DFT results

With DFT (r2SCAN), we obtain for one hydrogen atom per cell adsorbed on CsCl-type RuAl(110) (101 Å² surface cell) a mean Ru–H bond distance across the interface between added atoms and substrate of 1.79 Å.